Computed values

Formula; Space group; Method; V/N [Å^3/atom]
AgInSnSe₄; I-4, tetragonal; r2SCAN+rVV10; 28.4
Co₄Be₃Si; I4/mmm, tetragonal; r²SCAN; 8.9
CsRh₃SnS₂; R-3m, rhombohedral; r²SCAN; 26.0
Sr₄HgSn₂; R-3m, rhombohedral; GGA-PBE; 37.6